First-principles data

Compound  Case  Method  Remark  Log10 of the uptake rate on Mo(110) over that on dried SiO2 (550 °C)
bare Mo(110) versus dried amorphous SiO2, with strained, exposed Si and 1.4 free OH per nm²  initial uptake of MoCl5 after the inhibitor aniline (100 Pa; a full layer wherever it stays), precursor supplied at 10 Pa  transition-state theory on optB88-vdW//r²SCAN+rVV10 (no better than guessing on published processes)  r2SCAN+rVV10 missed its lab check on sticking probabilities; first steps on ideal surfaces, not a film's selectivity; one patch of a glass that a learned potential made; the slab has a lower form; this approach missed its lab check on selectivity; uptake on dried SiO2 is rough  -1.8